Q: What does r2SCAN+U give for Li5Ni2(PO4)3 (P-1, #2)?
A: The incompressibility is 96 GPa.

Task: estimate the r2SCAN+rVV10 result for Bi16Se3 (R-3m, #166).
Answer: incompressibility 36 GPa

Task: estimate the r²SCAN result for Y3InO6 (Pnnm, #58).
Answer: incompressibility 168 GPa

Q: What does r2SCAN+rVV10 give for Ta5Se2 (I4/mmm, #139)?
A: The incompressibility is 90 GPa.